Calculations on an O atom (neighbours In at 2.03 Å (which has 5 O), In at 2.17 Å (5 O), In at 2.36 Å (7 O), In at 2.38 Å (5 O); 1.8 Å from the defect) at an O vacancy holding one H (charge -1; as H on metal; the missing O was bonded to 3 In and 1 Zn; nearest metals In at 1.7 Å, Zn at 2.1 Å, In at 2.5 Å, In at 2.6 Å and In at 3.4 Å) in a-InGaZnO (In:Ga:Zn = 5:1:3) with LAK on r2SCAN geometries (remark: such values missed their lab check; a learned potential made the glass; it may ionize in a larger cell; metals trap two of the electrons, and in HSE06 such forms are almost never as stable as charge +1) yield a NQCC C_Q for ¹⁷O of 2.05 MHz and a quadrupole asymmetry parameter η of 0.67.
With transition-state theory on r2SCAN+rVV10, we obtain for the reaction Si2H6 → SiH2(SiH3)* + H* (opening one of the surface's Si-Ge bonds) on Si0.5Ge0.5(100)-(2×1), with one Cl on each dimer atom (1.22 nm² cell, gas at 10 Pa) (remark: this method missed its lab check on sticking probabilities; a lower path may exist; a lower, reacted state exists; one random arrangement of the alloy; the product can fall back, so it assumes a further step that takes 1 s; with estimated vibrations) a log10 of net reaction events per site per second at 150 °C, disregarding competing reactions of -20.1, a log10 of net reaction events per site per second at 250 °C, disregarding competing reactions of -16.2, a log10 of net reaction events per site per second at 350 °C, disregarding competing reactions of -14.9 and a log10 of net reaction events per site per second at 450 °C, disregarding competing reactions of -14.6.
Calculations on an O atom (bonded to 3 Ga at 1.80 to 1.94 Å) in a-InGaZnO (In:Ga:Zn = 2:3:1) (non-defective cell, melt-quench realization 2) with r2SCAN with semicore states (remark: such values missed their lab check; a learned potential made the glass) yield a NQCC C_Q for ¹⁷O of 5.17 MHz.
With PBE0-D3(BJ)//ωB97X-D3(BJ), we obtain for the gas-phase ion-pair formation e⁻ + In(OiPr)2 → In(OiPr)⁻ + OiPr⁺ (rearranged) + e⁻ (remark: not checked against measurements) a thermodynamic threshold energy at 0 K of 6.59 eV.
Calculations on Si-site Mn (Mn$_{\mathrm{Si}}$) in beta-Si$_{3}$N$_{4}$ (space group P6$_{3}$/m, #176) (spin-polarized, total moment 4 μB at charge state -1 and 5 μB at charge state -2) with HISS (remark: such values missed their lab check) yield a 0 K emission peak width (FWHM) for capture of a CBM electron by the -1 charge state of 0.67 eV and a PL FWHM (0 K, hole capture, initial charge -2) of 0.63 eV.
With r2SCAN-D4//ωB97X-D3(BJ), we obtain for the gas-phase dissociative ionization e⁻ + MoCl(OEt) → Mo(OEt)⁺ + Cl + 2 e⁻ (remark: not checked against measurements) a thermodynamic threshold energy at 0 K of 11.37 eV.
Calculations on a PKA on the O sublattice of HfO$_{2}$ (monoclinic baddeleyite structure, axes a < b < c, β = 99°, bonded to 4 Hf, 192-atom cell at 0 K, kicked along [1 0.07 0.37], 61° from pointing at a bonded neighbour, on a line that passes 0.9 Å from the O atom 2.8 Å ahead, one trajectory after a recoil of 27.1 eV) with r2SCAN molecular dynamics yield a potential energy relative to the perfect crystal at 311.8 fs of 13.07 eV and a potential energy relative to the perfect crystal at 469.3 fs of 11.33 eV.
With r2SCAN+rVV10 on r2SCAN geometries, we obtain for the recoil ejection of N from the surface of bare GaN(10$\bar{1}$0) slab (kick 25° from the outward normal at a random open azimuth to the N atom, which has 3 N-Ga bonds to the surface and is outermost, 0.99 nm² cell at 0 K) (remark: not checked against measurements) a single-point removal energy of neutral N with no geometry optimization of 6.99 eV.
Calculations on the aqueous conversion of [Cu(C2H5O7P2)(H2O)4]⁻ (distorted square pyramidal, doublet, ligand bound by 1 phosphoryl O, protonated at alcohol O and phosphoryl O) to [Cu(C2H5O7P2)(H2O)2]⁻ (seesaw, doublet, ligand bound by 2 phosphoryl O, protonated at alcohol O and phosphoryl O) (balanced by liquid water; ligand, in any protonation state: 1-hydroxyethane-1,1-diphosphonate) with PBE0-D3(BJ)/SMD//B3LYP-D4 with no outer waters (remark: not checked against measurements) yield a change in standard Gibbs free energy at 25 °C of -7.7 kJ mol⁻¹.
With r2SCAN+rVV10, we obtain for N,N-dimethylaniline adsorbed on methylated amorphous SiO2 (a model of SiOCH), with 2.8 Si-CH3 and 1.4 OH per nm² (1.45 nm² cell) (remark: not checked against measurements; one patch of a glass that a learned potential made; the slab may have a lower form) an E$_{ads}$ of the molecule (negative = bound) of -0.89 eV.
Calculations on B-site Ce (Ce$_{\mathrm{B}}$) in h-BN (dopant-favourable growth limit, (Δμ_Ce, Δμ_B) = (-1.67, -0.91) eV with respect to the elements) with r2SCAN+rVV10 with HSE06 band edges (remark: not converged with the cell's size; the defect may not keep this charge in a larger cell; an unsure finite-size correction; not checked against measurements) yield a formation energy in the +2 charge state with the Fermi level at the valence band maximum of 2.97 eV.
Calculations on P substituting for Al at the coincidence interface of Al3Sc(111) with two sheets of graphene (one solute atom in 0.87 nm², cells matched 3:16 at the surfaces, in-plane twist 30°, graphene strains 1.8% and 1.8%) with r2SCAN+rVV10 (remark: not checked against measurements; an idealized interface, with no sites tried inside the graphene) yield an E$_{seg}$,min (from a substitutional site in bulk Al$_{3}$Sc, negative if bound) of -1.22 eV.